We ran PBEsol+DMFT on tetragonal TaMnNi2 [#139] and found that its long-time d-shell moment in the paramagnet (maximum over sites) is 1.767 Bohr magnetons and its maximum equal-time d-shell moment is 2.496 Bohr magnetons.
We ran PBEsol+DMFT on orthorhombic CoPt2Cu3 [#47] and found that its long-time d-shell moment in the paramagnet (maximum over sites) is 1.380 Bohr magnetons, its maximum equal-time d-shell moment is 1.808 Bohr magnetons and its quasiparticle mass enhancement factor m*/mb is 2.457.